DFT results

Task: estimate the B3LYP-D4/C-PCM result for the intermediate of HF/H3O⁺-mediated Ga-N bond scission in Ga(OH)2(H2O)-NHGa(OH)2(H2O), a cluster model of GaN, in aqueous solution (3 further explicit waters, etchant at 1 mol/L, its parts already together, a path on which the metal first binds the new group; at this point: with the bond whole and a new group other than water on the metal).
Answer: angle between the new bond and the bond to the leaving group 173 degrees

Q: What does B3LYP-D4/C-PCM give for the intermediate in the aqueous cleavage of the Ga-O bond of Ga(OH)2(H2O)-OIn(OH)2(H2O) (a cluster model of an oxide of In, Ga, Zn or Sn, such as IGZO or ITO) by F⁻ (3 further explicit waters, etchant at 1 mol/L, a path on which the metal first binds the new group; at this point: with the bond whole and a new group other than water on the metal)?
A: The angle between the new bond and the bond to the leaving group is 176 degrees.